ThO2 (Fm-3m), -1.5% uniaxial strain along [111] by r²SCAN -> E_strained − E_unstrained 2.256 meV/atom, uniaxial normal stress (compression negative) -3.165 GPa
Mg2LiNi (P4/mmm), on the lattice of Mg2PdNi by r²SCAN -> in-plane ρλ product 9.050 10⁻¹⁶ Ω m², ρλ along the c-axis 10.14 10⁻¹⁶ Ω m²
Cs2RbNi3H9 (R-3m, #166) by HSE -> mean atomic volume 13 Å3/atom
Hg5Se2Te3 (R3m), +1.5% uniaxial strain along [1-100] by DFT-LDA -> calculated band-gap energy 0.0 eV